Sc$_5$S$_2$ in C2/c
functional: vdW-DF3-opt2
electronic density of states near the Fermi level (within about 0.4 eV): 1.058 states/eV per atom

ScZrS in P4/nmm
functional: PBEsol
electronic density of states near the Fermi level (within about 0.4 eV): 0.793 states/eV per atom

La$_2$PdNi$_3$As$_4$ in P$\bar{4}$m2, neutral Pd on the Ni site (4-fold site), 30-atom cell
functional: HISS
electronic density of states near the Fermi level (within about 0.4 eV): 0.308 states/eV per atom

Hf$_3$ZrBi$_2$As$_2$ in P3m1
functional: r2SCAN
electronic density of states near the Fermi level (within about 0.4 eV): 0.297 states/eV per atom

Sc$_6$InGa$_5$ in Immm
functional: PBEsol
electronic density of states near the Fermi level (within about 0.4 eV): 0.588 states/eV per atom

CoPt$_3$ in P$\bar{6}$m2, Mn substituting for Co, 1 in 9
functional: HSE06
electronic density of states near the Fermi level (within about 0.4 eV): 0.540 states/eV per atom
near-E$_F$ spin polarization: -12.58 %
highest spin moment of any atom: 4.177 μB

Ba2Au3Si in Pmm2, neutral Si-on-Au antisite (next to 3 Au), 24-atom cell
functional: MS-PBEl
electronic density of states near the Fermi level (within about 0.4 eV): 0.532 states/eV per atom

TaMo$_3$S$_7$Te in P3m1, neutral interstitial Ta, 36-atom cell
functional: rVV10
electronic density of states near the Fermi level (within about 0.4 eV): 0.255 states/eV per atom

HfRuGa$_5$ in P4/mmm, Ti substituting for Hf, 1 in 4
functional: OFR2
electronic density of states near the Fermi level (within about 0.4 eV): 0.379 states/eV per atom

TaWSi$_4$ in C2/m, Sb substituting for Si (next to 5 Si, 4 Ta and 1 W), 1 in 24
functional: r2SCAN+SOC
electronic density of states near the Fermi level (within about 0.4 eV): 0.227 states/eV per atom

2H-NbSe$_2$, Bi substituting for Se, 1 in 36
functional: HSE06+D3(BJ)
remark: doubtful: the cells may differ in a second way, such as a distortion that only some of them made, so their differences needn't come from the stated change
electronic density of states near the Fermi level (within about 0.4 eV): 0.448 states/eV per atom

Sc$_2$Nb$_2$Fe$_2$Si$_3$Ge in Cm
functional: v2-sregTM
electronic density of states near the Fermi level (within about 0.4 eV): 0.751 states/eV per atom

Ta2Pd18InGa3 in I4/mmm
functional: PBEsol
electronic density of states near the Fermi level (within about 0.4 eV): 0.457 states/eV per atom
ΔH$_{mix}$ relative to TaPd$_9$Ga$_2$ (I4/mmm) and TaPd$_9$In$_2$ (I4/mmm): 3.906 meV/atom

Cu6NbWTe8 in P-4m2, no. 115, neutral Nb on the Te site (NbTe) (next to 3 Cu and 1 Nb), 32-atom cell
functional: HSE06
electronic density of states near the Fermi level (within about 0.4 eV): 0.371 states/eV per atom

Pt$_2$Al$_3$ in P$\bar{3}$m1, Ga substituting for Pt, 1 in 18
functional: HISS
electronic density of states near the Fermi level (within about 0.4 eV): 0.114 states/eV per atom

Zr$_6$CoSn$_2$ in P$\bar{6}$2m, Hf substituting for Zr (13-fold site), 1 in 18
functional: LDA
electronic density of states near the Fermi level (within about 0.4 eV): 1.072 states/eV per atom

RuRh2NiAl4 in Amm2, Li substituting for Ni, 1 in 4
functional: HSE06
electronic density of states near the Fermi level (within about 0.4 eV): 0.220 states/eV per atom

Sr2MgIn2 in P4/mbm, Sn substituting for In, 1 in 12
functional: AM05
electronic density of states near the Fermi level (within about 0.4 eV): 0.789 states/eV per atom

GeSi$_{11}$C$_2$ in Cm
functional: optB88-vdW
electronic density of states near the Fermi level (within about 0.4 eV): 0.053 states/eV per atom

Ta$_3$Ga$_2$N in P4$_1$32, P substituting for N, 12.5% P
functional: r2SCAN
remark: doubtful: the average over energy may be far from the value at the Fermi level itself, and can even change the other way
electronic density of states near the Fermi level (within about 0.4 eV): 0.393 states/eV per atom

Ta$_2$CN in P$\bar{6}$m2, O substituting for N (site 2 of 2), 8.33% O
functional: r2SCAN-L
electronic density of states near the Fermi level (within about 0.4 eV): 0.479 states/eV per atom

MoPtNi$_2$ in I4/mmm, neutral Mo vacancy, 32-atom cell
functional: r2SCAN
electronic density of states near the Fermi level (within about 0.4 eV): 0.820 states/eV per atom

WMoNi$_2$ in P4/mmm
functional: HSE12s
electronic density of states near the Fermi level (within about 0.4 eV): 0.655 states/eV per atom

Pd$_{15}$AgSn$_4$ in P4/mmm
functional: PBEsol
electronic density of states near the Fermi level (within about 0.4 eV): 0.647 states/eV per atom